Computed values

Q: What does ωB97M(2) with measured sublimation enthalpies give for the reaction Al(CH3CH(CH2)CH3)3(g) + 1/3 [CuCl]3(g) → Cu(s) + Al(CH3CH(CH2)CH3)2Cl(g) + CH3C(CH2)CH3(g) + 1/2 H2(g) (remark: the same calculation in ωB97M-V missed its lab check)?
A: The ΔH_rxn(298 K) is -0.43 eV.